Within r2SCAN, In4AlAs5 in I-4 is found to have a calculated E_gap of 0.34 eV.
Within SevenNet-0 (machine-learned potential), W2MoSi6 in Fmmm, No. 69 is found to have a frequency of the lowest Γ-point optical mode (negative values denote imaginary frequencies) of 78.82 cm-1.